Computed values

## Al3GaN2As2 in Cmm2
AM05 results
DOS near E_F (about ±0.4 eV): 0.169 states/eV per atom

## Pd6MnHf in P4/mmm, platinum-on-palladium substitution (Pt_Pd) (next to 4 Hf and 8 Pd), 1 out of 24
PBEsol results
DOS near E_F (about ±0.4 eV): 0.704 states/eV per atom
spin polarization around the Fermi energy: 15.82 %
total spin magnetic moment of the cell: 16.42 Bohr magnetons
highest spin moment of any atom: 3.940 Bohr magnetons